Calculated properties

With a mean-field microkinetic model on rev-vdW-DF2 (worse than guessing on published processes), we obtain for thermal atomic layer deposition of iridium on the Ir(211) surface from CpIr(η4-C4H6) followed by NH3 (doses: 10 Pa for 2 s then 100 Pa for 10 s, with 5 s purges) (remark: this model missed its lab check; every site acts as a step edge in the model; the precursor already loosens a ligand as it lands; the model has no sink for the precursor's carbon, so any that stays limits growth; no growth of Ir, with solid C favoured; that may be false, as this functional puts deposition too far uphill; not yet steady) a net Ir growth per cycle (200 °C) of 0.12 atoms/nm².